We ran r²SCAN on AgZnGa3 in Cmcm and found that its imaginary part of the interband dielectric function at 0.5 eV is 104, its imaginary part of the interband dielectric function at 0.75 eV is 96, its imaginary part of the interband dielectric function at 1 eV is 69, its imaginary part of the interband dielectric function at 1.25 eV is 53, its imaginary part of the interband dielectric function at 1.5 eV is 49 and its imaginary part of the interband dielectric function at 2 eV is 37.
We ran r²SCAN on hexagonal ScCr<sub>2</sub>B<sub>6</sub> in P6/mmm and found that its imaginary part of the interband dielectric function at 3 eV is 11 and its imaginary part of the interband dielectric function at 5 eV is 9.9.
When tetragonal MgRhZn<sub>2</sub> in I4/mmm is calculated with r²SCAN, the imaginary part of the interband dielectric function at 0.5 eV is 20, the imaginary part of the interband dielectric function at 0.75 eV is 23, the imaginary part of the interband dielectric function at 1 eV is 22, the imaginary part of the interband dielectric function at 1.25 eV is 15, the imaginary part of the interband dielectric function at 1.5 eV is 15 and the imaginary part of the interband dielectric function at 2 eV is 11.
When LaRuCuGa2 in P4/nmm is calculated with r²SCAN, the imaginary part of the interband dielectric function at 0.5 eV is 69, the imaginary part of the interband dielectric function at 0.75 eV is 49, the imaginary part of the interband dielectric function at 1 eV is 43, the imaginary part of the interband dielectric function at 1.25 eV is 30, the imaginary part of the interband dielectric function at 1.5 eV is 24 and the imaginary part of the interband dielectric function at 2 eV is 16.